[HSE06-D3(BJ)//r²SCAN+rVV10] solid CuCl [F-43m], etch reaction CuCl(s) + HNMe2(g) → Cu(NMe2)(g) + HCl(g) (remark: only r2SCAN+rVV10 has a lab check's verdict): net reaction energy per atom removed = 4.19 eV
[ωB97M-V//r²SCAN+rVV10] SrF2(111) surface, reaction Sr* + 2 F* + 2 PMe3(g) → Sr vacancy + SrF2(PMe3)2(g) at a top Sr atom (originally bonded to 7 F), in-plane supercell area: 1.29 nm2 (remark: not checked against measurements): net reaction energy per atom removed = 5.42 eV